Simulation summary

crystal  symmetry  case  theory  remark  result
PtPdSi  Amm2  -  PET-OMAD-S (machine-learned potential)  -  ΔEf -0.72 eV atom⁻¹
SrPtPoO6  P312  Po_i (q = 0), 27-atom cell, from the pure elements  GGA-PBEsol  -  energy of formation 1.69 eV
TiTa5Ge3  R3  -  optB88-vdW  doubtful: it includes the strain energy of another functional's geometry  ΔEf 0.07 eV atom⁻¹
RbGeSbBr6  P312  V_Br (q = 0), 27-atom cell  DD-RSH-CAM  -  computed energy gap between occupied and unoccupied states 2.328 eV; net magnetic moment of the simulation cell (spin only) 1 Bohr magnetons; maximum spin magnetic moment on a single atom 0.526 Bohr magnetons
Sn3TeO4Br2  Amm2  -  r2SCAN meta-GGA  -  harmonic mean of the directional hole effective masses 0.736 m0
ZnBi2F12  P-1  sheet, 1 layer  SevenNet-0+D3(BJ) (machine-learned potential)  -  energy of cleavage 0.03 J m⁻²
ScRu4Sn3 (100) surface  I4/mmm  4.5 Å film  r2SCAN meta-GGA  -  DOS near EF (about ±0.2 eV) 1.443 states/eV per atom
Mg2Pd6B  Fm-3m  -  r2SCAN meta-GGA  -  mass density 8.854 g/cm^3; average distance from each atom to its closest neighbor 2.241 Å; unit-cell parameter a 8.060 Å; average Pd nearest-neighbor distance 2.067 Å